First-principles data

bilayer of α-In2Se3-type In2S3 (fourfold side down) sliding from AbBcA BaAcB to AbBcA CbBaC stacking, bottom-up stacking notation, uppercase anions | r2SCAN+rVV10 (remark: not checked against measurements) | magnitude of the electrostatic potential step across a lone α-In2Se3-type In2S3 layer on this lattice 1.64 V